First-principles data

Task: estimate the r2SCAN on HSE06 geometries result for a defect pair of substitutional Si on the Zr site and substitutional Mg on the Zr site in m-ZrO₂ (charge -1, spin 1/2, about C1 symmetry) (remark: this charge is never the stable one).
Answer: net unpaired spin on all magnesium atoms combined 0.00 electrons, net unpaired spin on all oxygen atoms combined 1.03 electrons, net unpaired spin on all silicon atoms combined 0.00 electrons and net unpaired spin on all zirconium atoms combined -0.04 electrons

Q: What does HSE06 give for Na on Mg's site next to a vacancy of Mg in MgO (Fm-3m) (charge -1, spin 1, about C2v symmetry)?
A: The net unpaired spin on all magnesium atoms combined is -0.02 electrons, the net unpaired spin on all sodium atoms combined is 0.00 electrons and the net unpaired spin on all oxygen atoms combined is 2.02 electrons.